Within ωB97X-D3(BJ), the gas-phase formation of ZrHCl₃ and SiHCl₃ from ZrCl₄ and SiH₂Cl₂ via ligand exchange is found to have a Zr-H distance (new bond in the first product) of 1.82 Å, a Zr-H Mayer bond order (new bond in the first product) of 0.98, a Hirshfeld charge on the Zr in the first product of 0.64 e, a Si-Cl distance (new bond in the second product) of 2.03 Å, a Si-Cl Mayer bond order (new bond in the second product) of 1.22 and a Hirshfeld charge on the Si in the second product of 0.35 e.

Within ωB97X-D3(BJ), the gas-phase reaction Zr(N(CH3)2)4 + SiH(NH2)3 → ZrH(N(CH3)2)3 + Si(NH2)3(N(CH3)2) (second reactant: a molecular model of a hydride on nitride; surface modeled: silicon nitride) is found to have a Zr-H distance (new bond in the first product) of 1.90 Å, a Zr-H Mayer bond order (new bond in the first product) of 0.96, a Hirshfeld charge on the Zr in the first product of 0.57 e, a Si-N distance (new bond in the second product) of 1.72 Å, a Si-N Mayer bond order (new bond in the second product) of 1.11 and a Hirshfeld charge on the Si in the second product of 0.47 e.